HSE12 gives In4Al3P6As (R3m) a calculated bandgap energy of 2.1 eV.

GW (G₀W₀@r2SCAN) predicts that ordered MgS0.2Se0.8 (I4/mmm, #139) (-0.75% biaxial strain in the (001) plane) has a calculated bandgap energy of 3.3 eV.

AM05 predicts that ordered In0.75Al0.25P0.5As0.5 (P3m1, #156) (-4.5% uniaxial strain along [1-100], other dimensions held) has a calculated bandgap energy of 0.3 eV.

r2SCAN-L predicts that RbNbSe3 (Cmc21) has a calculated bandgap energy of 0.0 eV.

HSE03+SOC predicts that Ta2GaC (R-3m, #166) has a calculated bandgap energy of 0.0 eV.

HSE06 hybrid DFT gives Sr6SSe3Te2 (C2/m, #12) (on the lattice of Ba6SSe3Te2) a calculated bandgap energy of 2.9 eV.

HSE12s predicts that CaCu2In (Pmma, #51) has a calculated bandgap energy of 0.0 eV.

HSE12s gives Li6AsP (P-6m2) a calculated bandgap energy of 1.2 eV.

MGGAC predicts that ordered AlP0.8Sb0.2 (R3m, #160) (-0.5% biaxial strain in the (0001) plane) has a calculated bandgap energy of 0.5 eV.

MS2 gives HfCuAl5 (P4/mmm, #123) a calculated bandgap energy of 0.0 eV.

DFT-LDA predicts that V2S5 (vanadium(V) sulfide) (P2_1/m, #11) (+0.5% biaxial strain in the (001) plane) has a calculated bandgap energy of 0.0 eV.

HSE06 hybrid DFT predicts that Cu4ZnSn (F-43m) has a calculated bandgap energy of 0.0 eV.

HSE06 hybrid DFT predicts that Pb6Se4S (C2, #5) has a calculated bandgap energy of 0.0 eV.

HSE06 hybrid DFT gives Hf2MoCu (Fm-3m, #225) a calculated bandgap energy of 0.0 eV.

LAK gives Zr7Au (P4/mmm, #123) (on the lattice of Nb7Au) a calculated bandgap energy of 0.0 eV.

AM05 predicts that TiMoCu (P4/nmm) has a calculated bandgap energy of 0.0 eV.